At the r2SCAN+rVV10 with PBEsol's Born charges and ε∞ level, the perovskite phase of BaTiO$_{3}$ ((111) film clamped to the lattice of SrRuO3, space group R3m, pseudocubic axes a ≤ b ≤ c, single domain at 0 K and fixed strain) (remark: this method missed its lab check; the cell is polar, so this may be a frozen ferroelectric's response) shows an out-of-plane ε$_{r}$ between E = −1 and +1 MV/cm of 51.5, an out-of-plane induced polarization at 1 MV/cm (stiffer sense) of 3.84 μC cm⁻² and an ESD (1 MV/cm, field normal to film, stiffer sense) of 1.83 J/cm³.